First-principles data

compound; system; functional; remark; ¹⁷O QCC (C_Q) [MHz]; EFG asymmetry parameter η
amorphous InGaZnO4 generated with a cooling rate of 3 K/ps; "O atom (bonded to 3 Ga and 1 Zn; 2.73 Å from the defect) at interstitial H (charge -1; as H on metal; nearest metals Zn at 1.6 Å, Zn at 1.9 Å, In at 2.5 Å, Zn at 2.7 Å and In at 2.8 Å)"; r2SCAN meta-GGA; "such values missed their lab check; a learned potential made the glass; usually not the lowest form at this charge; includes a lasting rearrangement of the glass"; -2.76; 0.32